revTPSS predicts that RbKCdO₂ (#107) (+1.5% biaxial strain parallel to (001)) has a calculated band-gap energy of 1.8 eV.

N12 gives Sc₆Bi₂SbSe₃ (#12) a calculated band-gap energy of 0.0 eV.

GW (G0W0@PBEsol) gives Au₂HgSiSSe₃ (#8) a calculated band-gap energy of 1.0 eV.

HSE06 predicts that CsKMgPb (#40) has a calculated band-gap energy of 0.2 eV.

PBEsol gives BaAg₂GeSe₃S (#8) a calculated band-gap energy of 0.0 eV.

evGW0@r²SCAN gives Ba₂Bi₂O₇ (#12) (-1.2% biaxial strain parallel to (010)) a calculated band-gap energy of 3.3 eV.

HISS gives VMo₂Se₂Te₄ (#156) (fixed HfMo₂Se₂Te₄ cell) a calculated band-gap energy of 0.0 eV.

HSE06 predicts that InAlO₃ (#161) (-0.5% biaxial strain parallel to (0001)) has a calculated band-gap energy of 4.2 eV.

LDA gives Tl₄CdHgSi₂Se₈ (#111) (fixed Tl₄CdHgSi₂Te₈ cell) a calculated band-gap energy of 0.8 eV.

BEEF-vdW predicts that Mn₄FeRu₃Ni₄In₄ (#215) has a calculated band-gap energy of 0.0 eV.

HSE06 gives Pb2ZrTiN4 (P4mm) (on the lattice of Ba2ZrTiN4) a calculated band-gap energy of 1.0 eV.

r2SCAN gives Co₃NiAl₆ (#38) (fixed Ru₃NiAl₆ cell) a calculated band-gap energy of 0.0 eV.

PBEsol gives Cr₅Ir (#123) (fixed Co₅Ir cell) a calculated band-gap energy of 0.0 eV.

r2SCAN predicts that Nb₂Ti₄Mo₃ (#164) has a calculated band-gap energy of 0.0 eV.

PBEsol gives SrPbHf₂O₆ (#44) a calculated band-gap energy of 3.4 eV.

TM gives CoAgInBi (Pmn21) (-1.5% uniaxial strain along [100]) a calculated band-gap energy of 0.0 eV.

HSE06 gives LiAs₃O₈ (#12) (-3% biaxial strain parallel to (001)) a calculated band-gap energy of 3.6 eV.

vdW-DF-cx predicts that Sr₂MgNbO₆ (#12) (+3% biaxial strain parallel to (001)) has a calculated band-gap energy of 0.0 eV.

DD-PBE0 gives IrSeF (#156) a calculated band-gap energy of 1.9 eV.

HISS+SOC gives Rh3NiAl4 (P4/mmm) a calculated band-gap energy of 0.0 eV.

HSE06 predicts that Ti₂IrRh₅ (#139) has a calculated band-gap energy of 0.0 eV.

HSE06 gives Mn2HgS2Te (Imm2) (remark: not the ground state) a calculated band-gap energy of 1.2 eV.

HSE06 gives RuIr₆Ag₃ (#156) a calculated band-gap energy of 0.0 eV.

LDA gives Ti₆Y₂N (#164) (at 1.5 GPa) a calculated band-gap energy of 0.0 eV.